DFT results

formula; symmetry; case; functional; remark; 5th shortest Be–O interatomic distance [angstrom]; bond-stretching force constant k between Be and its 5th closest O atom [eV/Å²]
rhombohedral ZnInGaO4; R3m, No. 160; beryllium replacing gallium (Be(Ga)), ordered structure, -1 charge state; HSE06; its small supercell probably lowers the symmetry; 3.07; -1.0